the erbium nickel arsenide ErNi4As2 (P42/mnm) was studied in r2SCAN (remark: 4f moments left out), where its magnetic moment equals 0.00 μB/atom.
the potassium copper telluride KCu2Te2 (P63/mmc) was studied in r2SCAN, where its magnetic moment equals 0.00 μB/atom.
GeF2 (P41212) was studied in r2SCAN+rVV10, where its magnetic moment equals 0.00 μB/atom.
Within r2SCAN, TlPF6 (R-3m) is found to have a magnetic moment of 0.00 μB/atom.
Within PBE, LiSmAs (P4/nmm) (remark: 4f moments left out) is found to have a magnetic moment of 0.00 μB/atom.
the Li-Hg compound Li3Hg (Pnma) was studied in r2SCAN, where its magnetic moment equals 0.00 μB/atom.
the Y-Fe-Ga compound Y2Fe15Ga2 (R-3m) was studied in r2SCAN, where its magnetic moment equals 1.97 μB/atom.
Within r2SCAN, the Gd-Zr-Au-Ga compound GdZrAu2Ga2 (P-6m2) is found to have a magnetic moment of 1.29 μB/atom.
the manganese nickel bismuth arsenide Mn2Ni2BiAs (I-42d) was studied in r2SCAN, where its magnetic moment equals 1.36 μB/atom.
Within r2SCAN+rVV10, TaNCl (Pmmn) is found to have a magnetic moment of 0.00 μB/atom.
tetragonal CsAuBr3 perovskite was studied in r2SCAN, where its magnetic moment equals 0.00 μB/atom.
Within PBE, the lithium barium arsenide Li2BaAs2 (I4/mmm) is found to have a magnetic moment of 0.00 μB/atom.
K2Mn2OSe2 (I4/mmm) was studied in r2SCAN+rVV10, where its magnetic moment equals 0.00 μB/atom.
Within r2SCAN, Sr2CuGe2O7 (C2/c) is found to have a magnetic moment of 0.00 μB/atom.
the Gd-Mg-Au compound Gd2Mg3Au5 (R-3m) was studied in PBE, where its magnetic moment equals 0.00 μB/atom.
Within PBE, KCu2VS4 (P-42m) is found to have a magnetic moment of 0.00 μB/atom.